Computed values

BaAu3 (space group R-3m) was studied in DFT-HSE06, where its electronic density of states near the Fermi level (within about 0.2 eV) equals 0.243 states/eV per atom.

Within DFT (LDA), FeHf2MnRu4 (space group #139) is found to have an electronic density of states near the Fermi level (within about 0.2 eV) of 0.846 states/eV per atom, a spin polarization near EF of 4.18 % and a maximum spin magnetic moment on a single atom of 2.950 μB.

AuHf2Ni (space group #38) was studied in HSE12s, where its electronic density of states near the Fermi level (within about 0.2 eV) equals 0.607 states/eV per atom and its average vF equals 3.527 10⁵ m/s.

Within r²SCAN+rVV10, cubic Al3Zr is found to have an electronic density of states near the Fermi level (within about 0.2 eV) of 0.433 states/eV per atom and an average vF of 7.523 10⁵ m/s.

Within DFT-HSE06, LaSc3 (space group #65) is found to have an electronic density of states near the Fermi level (within about 0.2 eV) of 1.339 states/eV per atom.

InLaSi2 (space group #164) ((11-20) biaxial strain, ε∥ = -4.5%, ε⊥ = 0) was studied in DFT-PBEsol, where its electronic density of states near the Fermi level (within about 0.2 eV) equals 0.290 states/eV per atom, its strain energy equals 54.27 meV per atom and its average in-plane stress (tensile positive) equals -9.378 GPa.

Experiment gives unstrained MnPt3 (Cu3Au type, Pm-3m) an ordered moment of 3.6 μB (for Mn, 77 K, neutron diffraction and magnetization). Within DFT-PBEsol, Cu3Au-type MnPt3 ((110)-plane biaxial strain: +1.6%) is found to have an electronic density of states near the Fermi level (within about 0.2 eV) of 0.829 states/eV per atom, an average vF of 3.986 10⁵ m/s, a spin polarization near EF of 27.96 %, a maximum spin magnetic moment on a single atom of 3.800 μB, a strain energy of 9.780 meV per atom and an average in-plane stress (tensile positive) of 6.584 GPa.

Within DFT-PBEsol, Ru2PtNi (space group P4mm) is found to have an electronic density of states near the Fermi level (within about 0.2 eV) of 1.194 states/eV per atom, an average vF of 3.820 10⁵ m/s, a VRH shear modulus G of 155.9 GPa, an E_Hill of 397.2 GPa, an elastic stiffness c11 of 564.1 GPa and an elastic stiffness c12 of 122.0 GPa.